DFT results

With r2SCAN, we obtain for tetragonal Si₂TiV₂ (P4/mbm) a volume of 13.6 Å^3/atom.
Calculations on monoclinic FOTi (P2/m) with r²SCAN+U yield a volume of 11.1 Å^3/atom.
Calculations on orthorhombic Mn₃NiPd₄ (Fmmm) with r2SCAN yield a volume of 14.3 Å^3/atom.
With r²SCAN+U+rVV10, we obtain for triclinic Co₅NiO₁₂ (P1̄) a volume of 9.8 Å^3/atom.
With r²SCAN+rVV10, we obtain for orthorhombic K₄Nb₂OS₁₀ (Pca2₁) a volume of 24.5 Å^3/atom.
Calculations on monoclinic CrMn₄Ru (C2) with r2SCAN yield a volume of 13.9 Å^3/atom.
With r2SCAN, we obtain for tetragonal Au₃Ba₂Sn₄Zn (P4̄m2) a volume of 26.1 Å^3/atom.
With r2SCAN, we obtain for tetragonal CuMg₄Rh₃ (I4/mmm) a volume of 14.8 Å^3/atom.
Calculations on monoclinic IrK₃O₆Sr₂ (C2/m) with r2SCAN yield a volume of 16.1 Å^3/atom.
With r²SCAN+U, we obtain for triclinic Br₈PbTl₂U (P1̄) a volume of 39.1 Å^3/atom.
Calculations on orthorhombic C₃LuNa₃O₉ (Ama2) with r2SCAN yield a volume of 11.5 Å^3/atom.
Calculations on orthorhombic La₂NiPdZn₄ (Amm2) with r2SCAN yield a volume of 19.3 Å^3/atom.